DFT results

Task: estimate the DFT-r2SCAN result for In8Bi [I4/mmm].
Answer: ⟨q_Bader⟩(In) 0.03 e and ⟨q_Bader⟩(Bi) -0.27 e

Task: estimate the r2SCAN+rVV10 result for SnF2 [C2/m].
Answer: ⟨q_Bader⟩(Sn) 1.61 e and ⟨q_Bader⟩(F) -0.80 e

Task: estimate the DFT-r2SCAN result for orthorhombic O5 P1 Sb1 [Fddd, No. 70].
Answer: conduction-band effective mass 0.49 m_0

Q: What does r2SCAN+U give for monoclinic F5 Mg1 V1 [P2₁/c, No. 14]?
A: The mean V spin moment together with the spin it induces in its surroundings is 2 μ_B.

Q: What does DFT-r2SCAN give for tetragonal Cu2 Nb1 Ni9 [P4/mmm, No. 123]?
A: The plasma frequency is 3.21 eV, the root-mean-square Fermi velocity is 2.49 ×10⁵ m/s, the product of electrical resistivity ρ and carrier mean free path λ is 14.4 ×10⁻¹⁶ Ω m², the lowest free-carrier plasma energy is 2.52 eV, the plasma frequency along the direction where it is highest is 3.50 eV and the electrical resistivity times electron mean free path (ρ·λ) for transport along the best axis is 12.6 ×10⁻¹⁶ Ω m².

Task: estimate the r2SCAN + SOC result for monoclinic Cr1 Ru2 [C2/m, No. 12].
Answer: anisotropy constant K 1.34 MJ/m³ and anisotropy energy E_ani 0.33 meV per magnetic atom

Q: What does r2SCAN+rVV10 give for C17H12I2N2O2 [C2]?
A: The calculated minimum vertical gap between the valence and conduction bands is 2.00 eV and the calculated SOC-corrected band gap is 1.99 eV.

Task: estimate the r2SCAN+rVV10 result for orthorhombic Cs1 Na1 Se3 V1 [Cmcm, No. 63].
Answer: magnetisation μ0M 0.067 T